Computed values

Ba$_3$CoO$_9$Sn$_2$ (space group P-3m1) was studied in r2SCAN+U, where its average Bader charge of Ba equals 1.59 e, its average Bader charge of Co equals 1.88 e, its average Bader charge of Sn equals 2.55 e and its average Bader charge of O equals -1.31 e.
Within r2SCAN, H$_2$PbS$_2$ (space group Pm) is found to have an average Bader charge of Pb of 1.07 e, an average Bader charge of H of -0.01 e and an average Bader charge of S of -0.52 e.